r2SCAN+rVV10 predicts that monoclinic Ir2MgBa2 [C2/m, #12] (remark: the magnetic order is undecided) has a magnetic moment of 0.00 μB/atom.
r2SCAN, against HSE06's band edges gives a Li-for-Zn substitution (LiZn) in triclinic ordered Zn2BeSn1.25Si1.75N6 [P1, #1] a dopant acceptor level above the valence-band top of 0.64 eV and a defect's deepest level, from the nearer band edge of 0.64 eV.
r2SCAN gives Rb9Cu9W2S13 [P21] a magnetic moment of 0.00 μB/atom.
r2SCAN gives alpha-Al2O3 [R-3c, #167] a mean surface energy of the equilibrium shape of 1.99 J/m², a share of the equilibrium shape on its main form of face of 43 %, a flatness of the equilibrium shape of 1.04, an elongation of the equilibrium shape of 1, a sphericity of the equilibrium shape of 0.94 and a formation energy of a 5 nm particle of -3.174 eV per atom. In experiments on Al2O3 (R-3c), the mean surface energy is 1 J/m² (from equilibrium with liquid nickel, sessile drop).
r2SCAN gives Ba2Si3O8 [P21/c] a formation energy of -3.13 eV/atom. Experimentally, it has a formation enthalpy of -1000.2 kcal/mol (298 K).
r2SCAN gives triclinic Ga11Ca12Si12AsN36 [P1, #1] a density of 4.12 g/cm³, an energy above competing phases of 36 meV/atom and a cohesive energy of 5.12 eV/atom.
PBEsol gives the A15 IrMo3(310) surface a work function of 4.51 eV.
r2SCAN predicts that Be32NiTe32 [R3m] has a bulk modulus of 59 GPa.
r2SCAN+rVV10 gives monoclinic NiZnP2S6 [P2/m, #10] an exfoliation energy of 17.5 meV/Å².
r2SCAN+rVV10 gives SrGeTe2 [P4/mmm] a density of 5.34 g/cm³ and a cohesive energy of 3.64 eV/atom.
HSE06 gives tetragonal V4Al6Ca5O24 [I4_122, #98] an electronic permittivity of 3.39, a lowest optical vibration at Γ of 121 cm⁻¹ and a highest vibration at Γ, with the longitudinal shift of 997 cm⁻¹.
r2SCAN gives monoclinic Sc4CsS6 [P2/m, #10] a formation energy of -2.12 eV/atom.
r2SCAN predicts that tetragonal BiPt3Mg2 [P4/nmm, #129] has a formation energy of -0.64 eV/atom.
r2SCAN predicts that orthorhombic W7TiAs2 [Pmma, #51] has a formation energy of -0.12 eV/atom.
r2SCAN predicts that tetragonal BeZrHfGe3Se [P4/nmm, #129] has a formation energy of -0.71 eV/atom.
r2SCAN0 gives rhombohedral YBa31O31N [R3m, #160] a volume of 20.8 Å³/atom.
r2SCAN predicts that the tetragonal ordered Ba1.5Sr0.5CaMoO6(211) surface [P-4m2, #115] has a surface energy of 1.06 J/m2.
r2SCAN predicts that the trigonal Bi2BaO6(2-1-12) surface [P-31m, #162] (remark: may be polar) has a surface energy of 0.86 J/m2.
r2SCAN gives tetragonal TaCuAg2S4 [P-42m, #111] a density of 4.82 g/cm³, an energy above competing phases of -11 meV/atom and a cohesive energy of 4.31 eV/atom.
r2SCAN predicts that trigonal Cr2Te3O9 [P-3c1, #165] has a density of 4.69 g/cm³, an energy above competing phases of 112 meV/atom and a cohesive energy of 4.25 eV/atom.
r2SCAN+rVV10 gives monoclinic NaNH3I [P2_1/m, #11] a volume of 16.9 Å³/atom.
RPBE against the same mixture relaxed again gives orthorhombic Ni11Zr36N12Po [Pmm2, #25] (compare: mixture) an energy in RPBE above the mixture of its competing phases of 26 meV per atom.
r2SCAN gives an interstitial He atom (He_i) in tetragonal Ru2AcP2 [I4/mmm, #139] (remark: in a cell of 15 atoms) a binding energy of one added He atom of -1.69 eV and a volume that one added He atom takes up of 7.0 Å³.
RPBE against the same mixture relaxed again gives monoclinic Al3O5H [Cc, #9] (compare: mixture) an energy in RPBE above the mixture of its competing phases of 34 meV per atom.